r2SCAN gives Zn16Zr15TiN32 (space group Pm) a static dielectric constant κ of 13.8.